DFT results

Task: estimate the harmonic transition-state theory on rev-vdW-DF2 result for the MoCl₄ + Si → MoCl₃ + SiCl reaction with all species adsorbed on Mo(321) (remark: this method missed its lab check on barriers; close to its periodic image, so may depend on the cell's size; a reactant or product has no intact minimum).
Answer: log10(k_f/s⁻¹) at 200 °C, per site at unit coverages -2.6, log10(k_f/s⁻¹) at 300 °C, per site at unit coverages 0.0 and log10(k_f/s⁻¹) at 400 °C, per site at unit coverages 1.8

Task: estimate the harmonic transition-state theory on optB88-vdW//rev-vdW-DF2 result for the reaction CHC(O)O* + O* → CC(O)O* + OH* on Ir(211) (remark: the same calculation in rev-vdW-DF2 missed its lab check on barriers).
Answer: log10(k_f/s⁻¹) at 200 °C, per site at unit coverages -4.7, log10(k_f/s⁻¹) at 300 °C, per site at unit coverages -1.6, log10(k_f/s⁻¹) at 400 °C, per site at unit coverages 0.5 and log10 of the reverse rate coefficient in s⁻¹ per surface site at 300 °C, for unit coverages of the reacting species -3.4

Q: What does harmonic transition-state theory on optB88-vdW//rev-vdW-DF2 give for the decomposition of adsorbed cyclo[CH₂CH₂CH₂CH₂CH] to adsorbed cyclo[CH₂CH₂CH₂CHCH] and adsorbed H on Si-terminated RhSi(011) (MnP structure type, cell axes b < a < c) (remark: the same calculation in rev-vdW-DF2 missed its lab check on barriers)?
A: The log₁₀ of the forward rate constant k_f (s⁻¹) at 200 °C is 1.2, the log₁₀ of the forward rate constant k_f (s⁻¹) at 300 °C is 3.3, the log₁₀ of the forward rate constant k_f (s⁻¹) at 400 °C is 4.8 and the log10 of the reverse rate coefficient in s⁻¹ per surface site at 300 °C, for unit coverages of the reacting species is 7.3.

Task: estimate the harmonic transition-state theory on rev-vdW-DF2 result for the elementary step *CH₂CHC → *CHCHC + *H on the Ni/Si-terminated (010) facet of NiSi in the cell setting with b < a < c (remark: this method missed its lab check on barriers).
Answer: log₁₀ of the forward rate constant k_f (s⁻¹) at 200 °C 0.7, log₁₀ of the forward rate constant k_f (s⁻¹) at 300 °C 2.9, log₁₀ of the forward rate constant k_f (s⁻¹) at 400 °C 4.4 and log10 of the reverse rate coefficient in s⁻¹ per surface site at 300 °C, for unit coverages of the reacting species 3.4

Q: What does harmonic transition-state theory on optB88-vdW//rev-vdW-DF2 give for the dissociation of adsorbed HfHNCl into adsorbed HfNCl and H on the Hf/N-terminated HfN(100) surface (remark: the same calculation in rev-vdW-DF2 missed its lab check on barriers; the program warned about an electronic state)?
A: The log₁₀ of the forward rate constant k_f (s⁻¹) at 200 °C is 2.3, the log₁₀ of the forward rate constant k_f (s⁻¹) at 300 °C is 4.3, the log₁₀ of the forward rate constant k_f (s⁻¹) at 400 °C is 5.7 and the log10 of the reverse rate coefficient in s⁻¹ per surface site at 300 °C, for unit coverages of the reacting species is 8.9.

Task: estimate the harmonic transition-state theory on rev-vdW-DF2 result for the reaction of adsorbed Si₃H₈ with adsorbed I to form adsorbed SiH₃SiH₂SiH₂ and adsorbed HI on the Si-terminated (110) facet of Mo₃Si (remark: this method missed its lab check on barriers).
Answer: log10(k_f/s⁻¹) at 200 °C, per site at unit coverages 0.8, log10(k_f/s⁻¹) at 300 °C, per site at unit coverages 2.8 and log10(k_f/s⁻¹) at 400 °C, per site at unit coverages 4.3

Q: What does harmonic transition-state theory on r2SCAN+rVV10//rev-vdW-DF2 give for the reaction chain-C6* → CCCC* + C2* on Al-terminated γ-TiAl(110) (chain-C6: a chain of bare carbon atoms) (remark: the same calculation in rev-vdW-DF2 missed its lab check on barriers; the slab's lower magnetic state isn't used)?
A: The log₁₀ of the forward rate constant k_f (s⁻¹) at 200 °C is 2.0, the log₁₀ of the forward rate constant k_f (s⁻¹) at 300 °C is 4.0, the log₁₀ of the forward rate constant k_f (s⁻¹) at 400 °C is 5.4 and the log10 of the reverse rate coefficient in s⁻¹ per surface site at 300 °C, for unit coverages of the reacting species is 8.7.

Q: What does harmonic transition-state theory on rev-vdW-DF2 give for the CH₂CHCHCHO + O → CH₂CHCHCO + OH reaction with all species adsorbed on Rh(111) (remark: this method missed its lab check on barriers)?
A: The log10(k_f/s⁻¹) at 200 °C, per site at unit coverages is 0.6, the log10(k_f/s⁻¹) at 300 °C, per site at unit coverages is 2.8, the log10(k_f/s⁻¹) at 400 °C, per site at unit coverages is 4.3 and the log10 of the reverse rate coefficient in s⁻¹ per surface site at 300 °C, for unit coverages of the reacting species is 2.2.

Task: estimate the harmonic transition-state theory on optB88-vdW//rev-vdW-DF2 result for SiCl₃I* dissociation into SiCl₂I* and Cl* on the Si-terminated C49-TiSi₂(021) surface (a < c < b) (remark: the same calculation in rev-vdW-DF2 missed its lab check on barriers).
Answer: log₁₀ of the forward rate constant k_f (s⁻¹) at 200 °C 6.5, log₁₀ of the forward rate constant k_f (s⁻¹) at 300 °C 7.6, log₁₀ of the forward rate constant k_f (s⁻¹) at 400 °C 8.3 and log10 of the reactive sticking coefficient at 300 °C -4.8

Task: estimate the harmonic transition-state theory on rev-vdW-DF2 result for the reaction SiH3* → SiH2* + H* on Si-terminated CoSi2(111) (remark: this method missed its lab check on barriers).
Answer: log₁₀ of the forward rate constant k_f (s⁻¹) at 200 °C 9.8, log₁₀ of the forward rate constant k_f (s⁻¹) at 300 °C 10.3, log₁₀ of the forward rate constant k_f (s⁻¹) at 400 °C 10.6 and log10 of the reverse rate coefficient in s⁻¹ per surface site at 300 °C, for unit coverages of the reacting species 8.0

Task: estimate the harmonic transition-state theory on r2SCAN+rVV10//rev-vdW-DF2 result for the reaction NiCl₂* + SiH₃* → NiCl* + SiH₃Cl* on the Si-terminated NiSi₂(111) surface (remark: the same calculation in rev-vdW-DF2 missed its lab check on barriers; the saddle is only one stage's, and another may be higher; DFT didn't follow the whole path).
Answer: log10(k_f/s⁻¹) at 200 °C, per site at unit coverages 2.9, log10(k_f/s⁻¹) at 300 °C, per site at unit coverages 4.5, log10(k_f/s⁻¹) at 400 °C, per site at unit coverages 5.6 and log10 of the reverse rate coefficient in s⁻¹ per surface site at 300 °C, for unit coverages of the reacting species 4.1

Q: What does harmonic transition-state theory on rev-vdW-DF2 give for the reaction CH₂NH₂* → CH₂* + NH₂* on Si-terminated PtSi(011) (axes b < a < c) (remark: this method missed its lab check on barriers)?
A: The log₁₀ of the forward rate constant k_f (s⁻¹) at 200 °C is 6.5, the log₁₀ of the forward rate constant k_f (s⁻¹) at 300 °C is 7.7, the log₁₀ of the forward rate constant k_f (s⁻¹) at 400 °C is 8.6 and the log10 of the reverse rate coefficient in s⁻¹ per surface site at 300 °C, for unit coverages of the reacting species is 2.2.

Q: What does harmonic transition-state theory on r2SCAN+rVV10//rev-vdW-DF2 give for the O-transfer step from adsorbed OCHNCHC(O)O to the Cu(111) surface, OCHNCHC(O)O* → OCHNCHCO* + O* (remark: the same calculation in rev-vdW-DF2 missed its lab check on barriers)?
A: The log₁₀ of the forward rate constant k_f (s⁻¹) at 200 °C is 2.4, the log₁₀ of the forward rate constant k_f (s⁻¹) at 300 °C is 4.4, the log₁₀ of the forward rate constant k_f (s⁻¹) at 400 °C is 5.7 and the log10 of the reverse rate coefficient in s⁻¹ per surface site at 300 °C, for unit coverages of the reacting species is 9.9.

Q: What does harmonic transition-state theory on RPBE//rev-vdW-DF2 give for loss of one H atom from adsorbed W(CH₃)₂ to the surface, forming W(CH₂)(CH₃)* and H*, on Si-terminated WSi₂(112) in the tetragonal phase (remark: the barrier may be too low, as DFT didn't follow the whole path)?
A: The log₁₀ of the forward rate constant k_f (s⁻¹) at 200 °C is 6.9, the log₁₀ of the forward rate constant k_f (s⁻¹) at 300 °C is 8.0, the log₁₀ of the forward rate constant k_f (s⁻¹) at 400 °C is 8.8 and the log10 of the reverse rate coefficient in s⁻¹ per surface site at 300 °C, for unit coverages of the reacting species is 4.0.

Q: What does harmonic transition-state theory on RPBE//rev-vdW-DF2 give for the reaction Ti(NH2)CpCl2* → Ti(NH2)CpCl* + Cl* on N/Ti-terminated TiN(100)?
A: The log₁₀ of the forward rate constant k_f (s⁻¹) at 200 °C is 11.4, the log₁₀ of the forward rate constant k_f (s⁻¹) at 300 °C is 11.7, the log₁₀ of the forward rate constant k_f (s⁻¹) at 400 °C is 11.8 and the log10 of the reverse rate coefficient in s⁻¹ per surface site at 300 °C, for unit coverages of the reacting species is 6.6.

Task: estimate the harmonic transition-state theory on r2SCAN+rVV10//rev-vdW-DF2 result for cyclo[CH₂CH₂CH₂CH₂CH₂]_ads → cyclo[CH₂CH₂CH₂CH₂CH]_ads + H_ads at the ruthenium (0001) surface (remark: the same calculation in rev-vdW-DF2 missed its lab check on barriers).
Answer: log₁₀ of the forward rate constant k_f (s⁻¹) at 200 °C 7.0, log₁₀ of the forward rate constant k_f (s⁻¹) at 300 °C 7.9, log₁₀ of the forward rate constant k_f (s⁻¹) at 400 °C 8.6, log10 of the reverse rate coefficient in s⁻¹ per surface site at 300 °C, for unit coverages of the reacting species 4.3 and log10 of the reactive sticking coefficient at 300 °C -1.3

Task: estimate the harmonic transition-state theory on optB88-vdW//rev-vdW-DF2 result for the elementary step MoO(NH)Cl₂* → MoO(HCl)NCl* on β-Mo₂N(001) with Mo/N termination (remark: the same calculation in rev-vdW-DF2 missed its lab check on barriers).
Answer: log₁₀ of the forward rate constant k_f (s⁻¹) at 200 °C -10.2, log₁₀ of the forward rate constant k_f (s⁻¹) at 300 °C -6.1 and log₁₀ of the forward rate constant k_f (s⁻¹) at 400 °C -3.1

Q: What does harmonic transition-state theory on rev-vdW-DF2 give for SiHCl_ad → SiCl_ad + H_ad on IrSi (011) (Si-terminated, axes b < a < c) (remark: this method missed its lab check on barriers; the saddle has no imaginary mode on a rigid slab)?
A: The log₁₀ of the forward rate constant k_f (s⁻¹) at 200 °C is 9.6, the log₁₀ of the forward rate constant k_f (s⁻¹) at 300 °C is 10.2, the log₁₀ of the forward rate constant k_f (s⁻¹) at 400 °C is 10.6 and the log10 of the reverse rate coefficient in s⁻¹ per surface site at 300 °C, for unit coverages of the reacting species is 10.3.

Task: estimate the harmonic transition-state theory on rev-vdW-DF2 result for dissociation of adsorbed CNH into CN* and H* on Si-terminated TaSi₂(101̄2) (remark: this method missed its lab check on barriers; the surface itself rearranges; the barrier may be far too high, as the path may not begin at the reactant's lowest pose).
Answer: log₁₀ of the forward rate constant k_f (s⁻¹) at 200 °C 1.7, log₁₀ of the forward rate constant k_f (s⁻¹) at 300 °C 3.8, log₁₀ of the forward rate constant k_f (s⁻¹) at 400 °C 5.4 and log10 of the reverse rate coefficient in s⁻¹ per surface site at 300 °C, for unit coverages of the reacting species 4.5

Task: estimate the harmonic transition-state theory on optB88-vdW//rev-vdW-DF2 result for the CH₃C(C)CH* fragmentation step giving CH₃CC* + CH* on an Al₃Sc(111) slab with an Al/Sc mixed termination (remark: the same calculation in rev-vdW-DF2 missed its lab check on barriers).
Answer: log₁₀ of the forward rate constant k_f (s⁻¹) at 200 °C 0.7, log₁₀ of the forward rate constant k_f (s⁻¹) at 300 °C 2.9, log₁₀ of the forward rate constant k_f (s⁻¹) at 400 °C 4.5 and log10 of the reverse rate coefficient in s⁻¹ per surface site at 300 °C, for unit coverages of the reacting species 7.3

Q: What does harmonic transition-state theory on rev-vdW-DF2 give for the dissociation of adsorbed AlHI₂ into adsorbed AlI₂ and H on the Al/Ir-terminated IrAl(110) surface (remark: this method missed its lab check on barriers; a bond is so stretched that an adsorbate may be little more than its pieces)?
A: The log₁₀ of the forward rate constant k_f (s⁻¹) at 200 °C is 11.7, the log₁₀ of the forward rate constant k_f (s⁻¹) at 300 °C is 12.0 and the log₁₀ of the forward rate constant k_f (s⁻¹) at 400 °C is 12.2.

Q: What does harmonic transition-state theory on r2SCAN+rVV10//rev-vdW-DF2 give for the dissociation of adsorbed CoH(PF₃)₄ into adsorbed Co(PF₃)₄ and H on the Al/Co-terminated CoAl(110) surface (remark: the same calculation in rev-vdW-DF2 missed its lab check on barriers; the slab's lower magnetic state isn't used)?
A: The log₁₀ of the forward rate constant k_f (s⁻¹) at 200 °C is 10.3, the log₁₀ of the forward rate constant k_f (s⁻¹) at 300 °C is 10.9, the log₁₀ of the forward rate constant k_f (s⁻¹) at 400 °C is 11.2, the log10 of the reverse rate coefficient in s⁻¹ per surface site at 300 °C, for unit coverages of the reacting species is -7.0 and the log10 of the reactive sticking coefficient at 300 °C is -1.7.

Q: What does harmonic transition-state theory on optB88-vdW//rev-vdW-DF2 give for the reaction Al(N(CH3)2)Cl* → Al(N(CH3)2)* + Cl* on Al-terminated θ-CuAl2(001) (remark: the same calculation in rev-vdW-DF2 missed its lab check on barriers; the surface itself rearranges)?
A: The log₁₀ of the forward rate constant k_f (s⁻¹) at 200 °C is 4.0, the log₁₀ of the forward rate constant k_f (s⁻¹) at 300 °C is 5.5, the log₁₀ of the forward rate constant k_f (s⁻¹) at 400 °C is 6.6 and the log10 of the reverse rate coefficient in s⁻¹ per surface site at 300 °C, for unit coverages of the reacting species is 10.1.

Q: What does harmonic transition-state theory on RPBE//rev-vdW-DF2 give for the surface step MoO₂Cl₂* + H* ⟶ MoO₂Cl* + HCl* on tetragonal MoSi₂(112) terminated by Si (remark: a lower path, on which other bonds change too, may exist; only an estimate, as no saddle converged)?
A: The log10(k_f/s⁻¹) at 200 °C, per site at unit coverages is -10.0, the log10(k_f/s⁻¹) at 300 °C, per site at unit coverages is -5.9 and the log10(k_f/s⁻¹) at 400 °C, per site at unit coverages is -3.0.

Q: What does harmonic transition-state theory on rev-vdW-DF2 give for dissociation of adsorbed RuCl₃ into RuCl₂* and Cl* on Al-terminated RuAl(100) (remark: this method missed its lab check on barriers; a bond is so stretched that an adsorbate may be little more than its pieces)?
A: The log₁₀ of the forward rate constant k_f (s⁻¹) at 200 °C is 12.2, the log₁₀ of the forward rate constant k_f (s⁻¹) at 300 °C is 12.3 and the log₁₀ of the forward rate constant k_f (s⁻¹) at 400 °C is 12.3.

Q: What does harmonic transition-state theory on rev-vdW-DF2 give for the reaction HCO* → CO* + H* on Sc/Si-terminated ScSi(010) (axes c < a < b) (remark: this method missed its lab check on barriers; the program warned about an electronic state)?
A: The log₁₀ of the forward rate constant k_f (s⁻¹) at 200 °C is 7.5, the log₁₀ of the forward rate constant k_f (s⁻¹) at 300 °C is 8.6, the log₁₀ of the forward rate constant k_f (s⁻¹) at 400 °C is 9.4 and the log10 of the reverse rate coefficient in s⁻¹ per surface site at 300 °C, for unit coverages of the reacting species is 7.6.

Task: estimate the harmonic transition-state theory on r2SCAN+rVV10//rev-vdW-DF2 result for the reaction SiHN(CH3)2* → N(CH3)2* + SiH* on Ru/Si-terminated CsCl-type RuSi(110) (remark: the same calculation in rev-vdW-DF2 missed its lab check on barriers).
Answer: log₁₀ of the forward rate constant k_f (s⁻¹) at 200 °C 1.8, log₁₀ of the forward rate constant k_f (s⁻¹) at 300 °C 3.9, log₁₀ of the forward rate constant k_f (s⁻¹) at 400 °C 5.3 and log10 of the reverse rate coefficient in s⁻¹ per surface site at 300 °C, for unit coverages of the reacting species 11.3

Q: What does harmonic transition-state theory on RPBE//rev-vdW-DF2 give for the reaction SiI2CH3* → CH3* + SiI2* on Si-terminated NbSi2(10-12)?
A: The log₁₀ of the forward rate constant k_f (s⁻¹) at 200 °C is 0.7, the log₁₀ of the forward rate constant k_f (s⁻¹) at 300 °C is 2.8 and the log₁₀ of the forward rate constant k_f (s⁻¹) at 400 °C is 4.2.

Task: estimate the harmonic transition-state theory on rev-vdW-DF2 result for the conversion of Ta(NH)Br₅* to Ta(HBr)NBr₄* on N-terminated ε-TaN(101̄1) (remark: this method missed its lab check on barriers; only an estimate, as no saddle converged).
Answer: log₁₀ of the forward rate constant k_f (s⁻¹) at 200 °C 3.4, log₁₀ of the forward rate constant k_f (s⁻¹) at 300 °C 5.4, log₁₀ of the forward rate constant k_f (s⁻¹) at 400 °C 6.8 and log10 k_b(300 °C) in s⁻¹, backward reaction 11.9

Task: estimate the harmonic transition-state theory on optB88-vdW//rev-vdW-DF2 result for the reaction TiBr* + H* → Ti* + HBr* on Si-terminated TiSi(210) (axes b < c < a) (remark: the same calculation in rev-vdW-DF2 missed its lab check on barriers; no saddle, and the path may rise further).
Answer: log10(k_f/s⁻¹) at 200 °C, per site at unit coverages -11.9, log10(k_f/s⁻¹) at 300 °C, per site at unit coverages -7.3, log10(k_f/s⁻¹) at 400 °C, per site at unit coverages -4.0 and log10 of the reverse rate coefficient in s⁻¹ per surface site at 300 °C, for unit coverages of the reacting species 12.4

Q: What does harmonic transition-state theory on r2SCAN+rVV10//rev-vdW-DF2 give for the reaction chd* → cyclo[CH2CHCHCHCHCH]* + H* on Si-terminated Mo5Si3(110) (chd: 1,3-cyclohexadiene) (remark: the same calculation in rev-vdW-DF2 missed its lab check on barriers; the barrier may be too low, as DFT didn't follow the whole path)?
A: The log₁₀ of the forward rate constant k_f (s⁻¹) at 200 °C is 3.1, the log₁₀ of the forward rate constant k_f (s⁻¹) at 300 °C is 4.9, the log₁₀ of the forward rate constant k_f (s⁻¹) at 400 °C is 6.2, the log10 of the reverse rate coefficient in s⁻¹ per surface site at 300 °C, for unit coverages of the reacting species is 5.6 and the log10 of the reactive sticking coefficient at 300 °C is 0.0.

Task: estimate the harmonic transition-state theory on rev-vdW-DF2 result for the reaction Co(tmeda)Cl2* + SiCl3* → Co(tmeda)Cl* + SiCl4* on Co/Si-terminated CoSi(100) (tmeda: tetramethylethylenediamine) (remark: this method missed its lab check on barriers; the saddle has no imaginary mode on a rigid slab; the barrier may be far too high, as the path may not begin at the reactant's lowest pose).
Answer: log10(k_f/s⁻¹) at 200 °C, per site at unit coverages -8.3, log10(k_f/s⁻¹) at 300 °C, per site at unit coverages -4.4, log10(k_f/s⁻¹) at 400 °C, per site at unit coverages -1.7 and log10 of the reverse rate coefficient in s⁻¹ per surface site at 300 °C, for unit coverages of the reacting species 8.1